Simulation summary

| formula | space group | method | result | expt. |
|---|---|---|---|---|
| SiC | Pnnm, No. 58 | r2SCAN | lattice constant a 5.093 Å; lattice constant b 5.549 Å; lattice constant c 3.072 Å; density 3.068 g/cm³; mean distance to the nearest neighbour 1.754 Å; shortest distance from C to its first shell of neighbours 1.610 Å | SiC (phase not stated): density 3200 kg/m³ (filament) |
| TiNb3S5Se3 | P3m1, No. 156 | r2SCAN+rVV10 | energy of formation -1.2 eV/atom | - |
| NiRuAl2 | I-4m2, No. 119 | rVV10 | energy of formation -0.5 eV/atom | - |
| scheelite-type YVO4 | - | LDA | mean electronic relative permittivity 5.130; long-wavelength refractive index (mean over directions) 2.265; birefringence (extraordinary less ordinary index) -0.097 | YVO4 (tetragonal, I41/amd): refractive index 2.1 (single crystal, average index), size of the birefringence 0.23 (single crystal, at 589 nm) |